{"compound": "HF₂⁻-induced splitting of Si(OH)₃-OSi(OH)₃ (SiO₂ model cluster) at its Si–O bond under aqueous conditions", "system": "explicit solvation by 2 further H2O, 1 mol dm⁻³ etchant, by an associative mechanism", "method": "ωB97M-V/C-PCM//B3LYP-D4", "remark": "this method missed its lab check", "Gibbs free energy barrier at 25 °C (largest rise from the reactants or any preceding minimum) [kJ mol⁻¹]": 45.3, "log10 of the Eyring rate constant per bond (s⁻¹) at 25 °C and 1 M etchant": 4.9}
{"compound": "Si₂H₆* → SiH₃SiH₂* + H* on acac-precovered Ru(0001) (1.9 acac/nm²)", "system": "1.59 nm² cell, acac: acetylacetonate", "method": "rev-vdW-DF2", "remark": "this method missed its lab check on clean surfaces' barriers", "transition-state energy referenced to the vapour-phase reactant [eV]": -4.63}